Sc-doped m-Hf0.5Zr0.5O2 (P21/c), 6.25 cat% Sc, with 1.56% compensating O vacancies, stress-free, one quasi-random Hf15Zr15Sc2O63 cell | HSE06 (remark: not checked against measurements) | calculated VBM–CBM gap (counting any defect levels): 5.10 eV
(Ca, Si)-codoped w-AlN with Ca on 25% and Si on 25% of cation sites, stress-free, one quasi-random Al24Ca12Si12N48 cell, uniform polarization reversal through the layered hexagonal structure | HSE06 on r2SCAN+rVV10 geometries | calculated VBM–CBM gap (at the transition state): 3.06 eV
wurtzite-type AlN, (0001) film at +1% biaxial strain | HSE06 on r2SCAN+rVV10 geometries (remark: this method missed its lab check) | calculated VBM–CBM gap: 5.41 eV
tetragonal P42/nmc Hf0.5Zr0.5O2 with Ca substituting 9.38% of the cation sites and charge-compensating vacancies on 4.69% of the O sites, stress-free, one quasi-random Zr15Hf14Ca3O61 cell | PBEsol (remark: not checked against measurements; the tetragonal cell is distorted, and is tetragonal only on average; nearer to cubic than to tetragonal) | calculated VBM–CBM gap (counting any defect levels): 3.77 eV
α-PbO2-type TiO2 with 1 La for Ti and 1 P for Ti in 8 formula units, lowest arrangement found, stress-free, space group P1 | HSE06 on r2SCAN+rVV10 geometries (remark: not checked against measurements; the α-PbO2-type cell is probably only metastable; the α-PbO2-type cell is partly reconstructed; the α-PbO2-type cell's phonons weren't tested) | calculated VBM–CBM gap: 4.47 eV
antipolar orthorhombic (Pbca) Hf0.5Zr0.5O2 with Ge on 6.25% of the cation sites, clamped to the polar phase's (111) plane at -3% biaxial strain, in its own lowest orientation, one quasi-random Hf15Zr15Ge2O64 cell | r2SCAN (remark: not checked against measurements) | calculated VBM–CBM gap (counting any defect levels): 4.11 eV
charge-compensated La/Ti co-doped polar orthorhombic Hf0.5Zr0.5O2 (Pca2_1) with La on 6.25% and Ti on 3.12% of cation sites and vacancies on 1.56% of O sites, stress-free, one quasi-random Zr15Hf14La2TiO63 cell, lowest unconstrained path found for polarization reversal in 32 formula units | HSE06 on r2SCAN+rVV10 geometries | calculated VBM–CBM gap (at the transition state): 4.71 eV
polar orthorhombic (Pca21) Hf0.5Zr0.5O2 with Y on 12.5% of the cation sites, Ce on 6.25% of the cation sites and compensating vacancies on 3.12% of the O sites, stress-free, one quasi-random Hf13Zr13Y4Ce2O62 cell | PBEsol (remark: not checked against measurements; the polar phase is strongly distorted; a more distorted form of the stress-free polar phase is lower) | calculated VBM–CBM gap (counting any defect levels): 2.09 eV
Zr-doped o-HfO2 (Pca2₁) at 50% of the cation sites, with the dopants layered in successive adjacent cation planes perpendicular to b, stress-free, Hf16Zr16O64 cell, uniform polarization reversal with oxygen crossing the cation planes, through Pbcm | HSE06 on r2SCAN+rVV10 geometries | calculated VBM–CBM gap (at the transition state): 5.62 eV
rs-AlN with 16.7 cation% Zn and 16.7 cation% Si, stress-free, one quasi-random Al32Zn8Si8N48 cell | r2SCAN (remark: the same calculation in HSE06 missed its lab check) | calculated VBM–CBM gap (counting any defect levels): 3.40 eV
Ge-substituted Pca2₁ ZrO2, 6.25% of cation sites, (111) film at +2% biaxial strain, one quasi-random Zr30Ge2O64 cell | LDA (remark: not checked against measurements; the polar phase is strongly distorted) | calculated VBM–CBM gap (counting any defect levels): 3.75 eV
zinc-blende-type GaN alloyed with Sc at a cation fraction of 20.8%, stress-free, one quasi-random Ga38Sc10N48 cell | HSE06 on r2SCAN+rVV10 geometries (remark: this method missed its lab check) | calculated VBM–CBM gap (counting any defect levels): 3.57 eV
Ba-doped polar orthorhombic Hf0.5Zr0.5O2 (Pca2₁) with Ba on 3.12% of cation sites and charge-compensating vacancies on 1.56% of O sites, (111) film at -2% biaxial strain, one quasi-random Zr16Hf15BaO63 cell | HSE06 on r2SCAN+rVV10 geometries (remark: not checked against measurements) | calculated VBM–CBM gap (counting any defect levels): 5.41 eV
wurtzite AlN alloyed with La at 8.33% of the cation sites, (0001) film at +1% biaxial strain, one quasi-random Al44La4N48 cell, uniform polarization reversal through the layered hexagonal structure | HSE06 on r2SCAN+rVV10 geometries | calculated VBM–CBM gap (at the transition state): 3.58 eV
orthorhombic HfO2 (Pbcn, nonpolar) doped with 6.25 cation% Sc and 3.12 anion% F, stress-free, one quasi-random Hf30Sc2O62F2 cell | r2SCAN+rVV10 (remark: not checked against measurements) | calculated VBM–CBM gap (counting any defect levels): 5.35 eV
Sn-alloyed anatase TiO2 with 1 Sn on the Ti sublattice per 8 formula units, stress-free, space group P-42m | HSE06 on r2SCAN+rVV10 geometries (remark: not checked against measurements) | calculated VBM–CBM gap: 3.74 eV